| formula | space group | system | method | remark | result |
|---|---|---|---|---|---|
| CuN2Sr8 | C2/m, #12 | - | r2SCAN+rVV10 | - | net magnetization 0.00 μB/atom |
| K2HgBr4 | Pbam | - | r2SCAN+rVV10 | - | V_zz(Hg) -28.9 ×10²¹ V/m²; EFG asymmetry parameter η at the Hg site 0.24 |
| AlAuPt6 | P4/mmm, #123 | 197Au nuclear gamma resonance (NGR) spectrum | DFT (r2SCAN) | - | ΔE_Q(Au) 0.31 mm/s; V_zz(Au) 2.88 ×10²¹ V/m²; EFG asymmetry parameter η at the Au site 0.00 |
| Al4Fe3Rh | P4/mmm, #123 | - | DFT (r2SCAN) | - | V_zz(Rh) 10.1 ×10²¹ V/m²; EFG asymmetry parameter η at the Rh site 0.00 |
| Bi4PbTe7 | P-3m1, #164 | p-type carriers | r2SCAN with spin–orbit coupling | The undoped crystal's own electrons and holes change the coefficient by 10 μV/K or more up to 10¹⁹ per cm³ at 300 K, up to 10²⁰ at 600 K and up to 10²⁰ at 900 K, and the second set's often at heavier doping and lower temperature too. Those values hang on the gap, and on giving electrons and holes the same relaxation time. r2SCAN usually makes a gap too narrow. HSE06 gives these bands a gap of 0.07 eV | Seebeck coefficient at 600 K and a carrier concentration of 1e+18 cm⁻³ 29 μV/K |
| non-crystalline Zn20Sn20O60 | - | manganese substitutional on tin | hybrid DFT (HSE06) | this method missed its lab check; a learned potential made the glass | std. dev. over sites, vertical level vs. VBM, -1 → 0 0.28 eV; std. dev. over sites, vertical level vs. VBM, -2 → -1 0.15 eV |
| As4Ga4HgSe | R3m, #160 | p-type carriers | r2SCAN with spin–orbit coupling | The undoped crystal's own electrons and holes change the coefficient by 10 μV/K or more up to 10¹⁸ per cm³ at 600 K and up to 10¹⁹ at 900 K, and the second set's often at heavier doping and lower temperature too. Those values, of which some even have their sign reversed, hang on the gap, and on giving electrons and holes the same relaxation time. r2SCAN usually makes a gap too narrow. HSE06 gives these bands a gap of 0.90 eV | Seebeck coefficient at room temperature and a carrier concentration of 1e+21 cm⁻³ 37 μV/K |
| GeO6S2 | P2_1/c, #14 | antimony substitutional on germanium, in the growth that favours it most | r2SCAN with HSE06 band edges | - | defect formation energy of the +1 charge state for E_F at the valence band edge -0.95 eV |
| Fd-3m C(111) on P63/mmc WSe2(0001) | - | - | r2SCAN+rVV10 | - | shortest nearest-neighbour distance across the interface 3.09 Å |
| Mn2SiTi | P4/mmm, #123 | - | DFT (r2SCAN) | - | Young's modulus E 213 GPa; universal anisotropy factor A_U 1.0 |
| F2Ti | Pc, #7 | - | r2SCAN+U+rVV10 shifted to the HSE06 gap | - | index of refraction for 589 nm light polarized perpendicular to the bc-plane 1.60; n_c(589 nm) 3.68; refractive index along the b axis at 589 nm 3.35 |
| Ba2O6SrW | C2/m, #12 | niobium substitutional on tungsten, in the growth that favours it most | r2SCAN with HSE06 band edges | further charges may be stable | defect formation energy with E_F halfway between the VBM and CBM -0.09 eV |
| AuO2Sc | R-3m, #166 | - | DFT (r2SCAN) | - | hole polaron effective mass 0.65 m_e |
| ullmannite-type IrSbSe | P2_13, #198 | - | DFT (r2SCAN) | - | V_zz(Ir) -5.83 ×10²¹ V/m²; EFG asymmetry parameter η at the Ir site 0.00; size of the Ir NMR quadrupolar coupling C_Q 115 MHz; position of the highest-frequency peak in the iridium NQR spectrum 57.5 MHz |
| HfS4Te | P2/m, #10 | - | r2SCAN+rVV10 shifted to the HSE06 gap | - | calculated absorption onset relative to the band gap 0.16 eV; direct contribution to the absorption coefficient at 589 nm 10 per μm |
| Fe1.5Ti0.5O3 | R-3c, #167 | randomly mixed alloy | r2SCAN+U | - | net spin magnetization 0.00 μB/atom |